First-principles data

HSE06 hybrid DFT gives ThBrF3 [Pnma] a calculated bandgap of 5.13 eV.
r2SCAN+rVV10 gives La4O4ICl3 [P4mm] a volume of 21.0 Å³ per atom.
r2SCAN with spin-orbit coupling predicts that UGa2O6 [P-31m] has a valence-band-edge spin splitting calculated with r²SCAN of 0.000 meV, a Rashba parameter at the VBM (r2SCAN) of 0.00 eV Å, a CB-edge spin splitting Δc from r2SCAN of 0.000 meV, a r2SCAN Rashba coefficient αR at the CBM of 0.00 eV Å and a valley splitting energy at the top of the valence band with the r2SCAN meta-GGA of 0.000 meV.
r2SCAN meta-GGA gives PbCuY [P6_3mc] a crystallographic density Dx of 8.89 g/cc, an E_hull (compound itself excluded from the hull) of 20 meV atom⁻¹, an atomisation energy per atom of 4.12 eV per atom and a total density of states (TDOS) at EF of 0.12 per eV per atom.
Our DFT code (r2SCAN) gives WSe2, doped with 10^20.3 cm⁻³ Nb, grown at 1100 °C with anion share 0.7 (remark: an upper limit) a log10 of the compensating charge density in e/cm³ of 12.
r2SCAN meta-GGA gives the (100) surface of BeNb4As [P4/mcc] a work function φ of 4.35 eV.
DFT (PBEsol) gives TbW2Si2C [P4/mmm] (remark: 4f levels left out) a calculated bandgap of 0.00 eV.
r2SCAN meta-GGA predicts that ordered Sr0.75Ca1.25HfO4 [C2] (gap: G0W0, wavelength: 589, thickness: 500) has a calculated EP at the smallest direct gap of 0.09 eV.
r2SCAN meta-GGA predicts that the (111) surface of LuPd2Sn [Fm-3m] has a surface energy σ of 1.41 J/m2.
r2SCAN+rVV10 gives ordered Rb2Mg0.5Hg0.5F4 [Cmmm] a calculated smallest direct gap of 4.12 eV.
r2SCAN+rVV10 gives the (001) surface of AlNaSi [P4/nmm] a surface energy σ of 0.35 J/m2.
HSE06+D3 gives PbTl2Se2 [P-3m1] a crystallographic density Dx of 8.62 g/cc and an E_hull (compound itself excluded from the hull) of 13 meV atom⁻¹.
r2SCAN meta-GGA predicts that Be3Cu2Ni [P-3m1] has a crystallographic density Dx of 6.36 g/cc, an E_hull (compound itself excluded from the hull) of 20 meV atom⁻¹, an atomisation energy per atom of 4.18 eV per atom and a total density of states (TDOS) at EF of 0.32 per eV per atom.
r2SCAN+rVV10 gives Cs2ZnI4 [P21/m] a net magnetization of 0.00 Bohr magnetons per atom.
r2SCAN meta-GGA predicts that Cu6ZnGa [Fm-3m] has a formation energy from the elements of -0.09 eV per atom.
VASP (PBEsol) predicts that WS2 with a WSe2 content of 5% and niobium doping of 10^20.7 cm⁻³, for a growth temperature of 1100 °C and an anion share of 0.65 has a log10 of the hole concentration in cm⁻³ of 20.70, an acceptor ionization energy of 0.108 eV and a dopant supersaturation of -0.134 eV.
r2SCAN meta-GGA predicts that IF5 [I4mm] has a CBM effective mass of 1.46 m_0.
Our DFT code (PBEsol) predicts that GaN: GaN with 3 Be and 2 H added, and 3 Ga removed, in charge state −1, structure 667df3 has a total energy change from the initial state of -0.39 eV.
r2SCAN+rVV10 predicts that Ba2InN [Pm] (no spin) has a volume of 30.3 Å³ per atom.
VASP (PBEsol) predicts that GaAs doped to 10^15.4 cm⁻³ with zinc, grown at 600 °C in 10^−1 bar of hydrogen with the anion chemical potential a fraction 0.5 of the way from the anion-poor to the anion-rich limit, and subsequently annealed at 450 °C (remark: an upper limit) has a log10 of the compensating charge density in e/cm³ of 12.
r2SCAN+D4 predicts that BOF [P2_1/c] has a calculated smallest direct gap of 9.29 eV.
r2SCAN meta-GGA gives AlTlS2 [I4/mcm] a volume of 23.9 Å³ per atom.
r2SCAN+rVV10 predicts that the (103) surface of Na3Ca2BiO6 [Fddd] has a surface energy σ of 0.89 J/m2.
PySCF (B3LYP, small basis) predicts that HF in the presence of O=C(O)C(Cl)(Cl)Cl at 20000 Pa and 240 °C (remark: the pressure is the additive's, beside 1,000 Pa of HF) has a helper's saddle-point energy on nitride of -0.42 eV, a proportion of the nitride etch rate attributable to the co-reactant of 0.83, an energy of the additive-mediated transition state on the oxide surface of 0.03 eV, a log10 etch rate (nitride, nm/min) of -1.53 and a log₁₀(selectivity for nitride) of 2.62.